* B- and P-doped silica glass with B:P:Si = 3:2:14 (simulated as Si28B6P4O75), one HF molecule, at one cell's bottleneck, in a ring of 9 Si, 2 B, 2 P and 13 O atoms, centred 2.33 Å from the nearest atom of the undisturbed glass, closest contact H to O 1.65 Å, at the transition state: r2SCAN+rVV10 (remark: the glass is a bond-switching model; for the intact gas, which may also react with the glass) harmonic wavenumber ν̃ of the highest-frequency guest mode in a rigid glass matrix 3380 cm-1, ω_harm of the guest (2nd highest mode, fixed host) 850 cm-1, 3rd largest harmonic wavenumber of the guest species with the host immobilized 730 cm-1, 4th largest harmonic wavenumber of the guest species with the host immobilized 250 cm-1, 5th largest harmonic wavenumber of the guest species with the host immobilized 190 cm-1
* gas-phase reaction Al(EtCp)(CH3)2 → Al(cyclo[C(CH2CH2)CHCHCHCH])(CH3) + CH4: transition-state theory on ωB97M-V//PBE0-D3(BJ) with Lindemann falloff (remark: this method missed its lab check on main-group rates) common logarithm of the gas-phase rate coefficient in s⁻¹ at 300 °C, N2 pressure 100 Pa -7.4
* low-density amorphous InGaZnO4 (5.53 g/cm³), O atom (bonded to 1 In, 1 Ga and 2 Zn; 3.86 Å from the defect) at interstitial H (charge -1; as a hydroxyl; nearest metals Zn at 2.4 Å, Zn at 2.5 Å, Zn at 2.6 Å, In at 3.3 Å and Ga at 3.4 Å): r2SCAN (remark: such values missed their lab check; a learned potential made the glass; it may ionize in a larger cell; metals trap two of the electrons, and in HSE06 such forms are almost never as stable as charge +1; includes a lasting rearrangement of the glass) oxygen-17 quadrupolar coupling C_Q -0.87 MHz, asymmetry parameter of the nuclear quadrupole interaction 0.82
* zinc-blende GaAs (F-43m), As on Ga's site, in its lowest form at each charge: DD-r2SCAN relaxation volume ΔV_rel of the 0 charge state 11.2 Å³, formation energy sensitivity to equibiaxial tensile strain in the (001) plane for the defect with charge 0, ∂E_form/∂ε -60 meV/%, strain derivative of the defect formation energy under uniaxial tension along [110], charge state 0 -29 meV/%
* MoF6 on fluorinated monoclinic HfO2(-111) with 18.3 F/nm², coverage 0.76 per nm², intact: r2SCAN+rVV10 (remark: the surface is metastable, as it has a lower form; a bond of the surface opens) surface deformation energy 0.26 eV, adsorbate contribution to the deformation energy 0.12 eV, ΔE_int of the deformed adsorbate and slab -0.92 eV, E_ads,nl (nonlocal dispersion part of the adsorption energy) -0.34 eV
* NF3 adsorbed on Ge(100)-(2×1), with one H on each dimer atom, coverage 0.78 per nm², reacted: split into NF2 (on Ge) and F (on Ge), 1 F-N bond opened: ωB97M-V//r2SCAN+rVV10 (remark: not checked against measurements; other products may be lower) energy change on reactive adsorption of the gas-phase molecule (negative if exothermic) -2.25 eV
* ionizing electron–AlH2(SiH3) collision producing AlH2 + SiH3⁺ + 2e in the gas phase: ωB97M-V//ωB97X-D3(BJ) (remark: not checked against measurements) thermochemical threshold at 0 K 10.99 eV
* Σ13 (510)[001] symmetric tilt grain boundary in CsCl-type RuAl: LDA + Landauer transport (remark: the same calculation in r2SCAN missed its lab check on pure metals' clean boundaries; its magnetic state is unsure) RA_↑ 1.21 fΩ m², spin-down channel area-specific resistance 1.21 fΩ m²
* hafnium zirconate (HfZrO4) (Pc), Sr_Hf-N_O, polar orthorhombic phase, Hf and Zr in alternate (001) planes, charge 0, at a 3-fold site of O, C1 symmetry: HSE06 at r2SCAN's lattice bond length r(N–O) in the defect centre 1.371 Å
* Si(100)-(2×1):H,OH with one of each on every dimer and all OH along the same edge of the row, B atom (bonded to 3 H, and to O of the surface) of intact adsorbed BH3, coverage 0.85 per nm²: r2SCAN ΔSCF on r2SCAN+rVV10 geometries (remark: not checked against measurements) B 1s CLS relative to B coordinated to 3 H in an isolated BH3 molecule -4.37 eV, initial-state contribution to the B 1s core-level shift relative to B bonded to 3 H in gas-phase BH3 -1.43 eV, final-state contribution to the B 1s core-level shift relative to B bonded to 3 H in gas-phase BH3 -2.94 eV
* bare wurtzite ZnO(10-10), top Zn atom (originally bonded to 3 O) carrying 2 Cl and 2 CO (the surface has 2 H on its O atoms), 1.34 nm² cell: r2SCAN+rVV10 (remark: a state may be metastable) QTAIM charge of the Zn atom 1.25 e, combined Bader charge of the ligands -1.25 e, outward shift of the Zn atom 2.13 Å, length of the shortest bond between Zn and a surface atom 1.90 Å, remaining surface coordination of the Zn atom, ligands excluded 1
* amorphous oxide with a metal composition of In:Ga:Zn = 1:4:1, Zn atom (bonded to 4 O; 3.99 Å from the defect) at interstitial H (charge -1; as a hydroxyl; nearest metals Ga at 2.4 Å, Zn at 2.6 Å, In at 2.8 Å, In at 2.9 Å and Ga at 3.2 Å): LAK on r2SCAN geometries (remark: such values missed their lab check; a learned potential made the glass; metals trap two of the electrons, and in HSE06 such forms are almost never as stable as charge +1) nuclear quadrupole coupling constant C_Q of ⁶⁷Zn 33.9 MHz